DFT results

Within DFT-r2SCAN, Ta₂CAs (No. 194) is found to have an electric field gradient Vzz at As of -1.74 ×10²¹ V/m², an asymmetry parameter of the electric field gradient at As of 0.00, an As quadrupolar coupling constant CQ (absolute value) of 13.1 MHz and an As NQR frequency ν_NQR (highest line) of 6.55 MHz.